Computed values

formula	symmetry	case	theory	remark	D(E) averaged from about 0.2 eV below to about 0.2 eV above E_F [states/eV per atom]	energy difference ΔE with respect to the unstrained lattice [meV/atom]
Pd5PbAs	#123	-2.4% biaxial strain in the (001) plane	r2SCAN	doubtful	0.329	12.47